Computed values

Task: estimate the PET-OMAD-S (machine-learned potential) result for a neutral Cs vacancy in Cs2HgClBr3 (Immm) (35-atom cell, from the pure elements).
Answer: defect formation energy 3.84 eV

Task: estimate the HSE06 result for a neutral Al-on-Fe antisite defect (Al<sub>Fe</sub>) in FeCo<sub>3</sub>Al<sub>2</sub> (P4/mmm, tetragonal) (vs. pure elements, 24 atoms/cell) (remark: doubtful: it includes the strain energy of another functional's geometry).
Answer: defect formation energy 0.03 eV

Task: estimate the r2SCAN+SOC result for a neutral La-on-Au antisite (4-fold site) in La2Au3ZnGa4 (P-4m2) (30-atom cell, from the pure elements) (remark: doubtful: it includes the strain energy of another functional's geometry).
Answer: defect formation energy 2.06 eV

Q: What does HSE06 give for a neutral Ir-on-Zn antisite defect (Ir<sub>Zn</sub>) (next to 4 Ir and 8 Zn) in IrAu<sub>2</sub>Zn<sub>5</sub> (C2/m, monoclinic) (vs. pure elements, 32 atoms/cell) (remark: doubtful: it includes the strain energy of another functional's geometry)?
A: The defect formation energy is -0.41 eV.

Task: estimate the r2SCAN+D3(BJ)+SOC result for a neutral vanadium vacancy defect (Va<sub>V</sub>) (next to 8 V) in V<sub>3</sub>Mo (Fm-3m, cubic) (V-rich environment, 32 atoms per supercell).
Answer: defect formation energy 3.09 eV

Task: estimate the r2SCAN+rVV10 result for a neutral As vacancy defect (Vac<sub>As</sub>) in AuGeAs<sub>2</sub> (I-42d, tetragonal) (vs. pure elements, 32 atoms/cell).
Answer: defect formation energy 1.54 eV

Task: estimate the r2SCAN result for a neutral C vacancy in TaAl2C2 (P63/mmc) (40-atom cell, from the pure elements) (remark: doubtful: it includes the strain energy of another functional's geometry).
Answer: defect formation energy 1.29 eV

Task: estimate the HSE06 result for a neutral B vacancy defect (Vac<sub>B</sub>) (3-fold site) in cesium octahydridotriborate (Cmcm, orthorhombic) (vs. pure elements, 72 atoms/cell) (remark: doubtful: it includes the strain energy of another functional's geometry).
Answer: defect formation energy 2.74 eV

Task: estimate the PET-OMAD-S (machine-learned potential) result for a neutral S vacancy defect (Vac<sub>S</sub>) in Nb<sub>4</sub>B<sub>2</sub>SnS (P-6m2, hexagonal) (vs. pure elements, 32 atoms/cell).
Answer: defect formation energy 3.31 eV

Task: estimate the PET-MAD-S 1.6 (machine-learned potential) result for a neutral Ti-on-Mo antisite defect (Ti<sub>Mo</sub>) in Ti<sub>4</sub>MoC<sub>4</sub>N (R-3m, rhombohedral) (vs. pure elements, 40 atoms/cell).
Answer: defect formation energy -2.28 eV

Q: What does MACE-MPA-0 (machine-learned potential) give for a neutral Al vacancy defect (Vac<sub>Al</sub>) (next to 1 P and 3 Sb) in InAl<sub>3</sub>P<sub>3</sub>Sb (R3m, rhombohedral) (vs. pure elements, 32 atoms/cell)?
A: The defect formation energy is 1.56 eV.

Q: What does LDA give for a neutral O vacancy defect (Vac<sub>O</sub>) (3-fold site) in CuSO<sub>3</sub> (C2/m, monoclinic) (vs. pure elements, 30 atoms/cell) (remark: doubtful: it includes the strain energy of another functional's geometry)?
A: The defect formation energy is 3.09 eV.

Q: What does r2SCAN give for the neutral Sn self-interstitial (Sn<sub>i</sub>) in ScSnO<sub>2</sub> (R-3m, rhombohedral) (vs. pure elements, 28 atoms/cell) (remark: doubtful)?
A: The defect formation energy is 3.73 eV.

Q: What does OFR2 give for a neutral Cu vacancy (site 1 of 2) in TiCu3S4 (I-42m) (32-atom cell, from the pure elements) (remark: doubtful: it includes the strain energy of another functional's geometry)?
A: The defect formation energy is 1.38 eV.

Task: estimate the PET-OMAD-S (machine-learned potential) result for a neutral Sc-on-Mg antisite defect (Sc<sub>Mg</sub>) in MgSc<sub>2</sub>Al<sub>9</sub> (P4/mmm, tetragonal) (vs. pure elements, 48 atoms/cell).
Answer: defect formation energy -1.89 eV

Task: estimate the HSE06 result for a neutral As-on-P antisite (site 2 of 3) in Al6P3As2Sb (Cm) (72-atom cell, from the pure elements).
Answer: defect formation energy 0.12 eV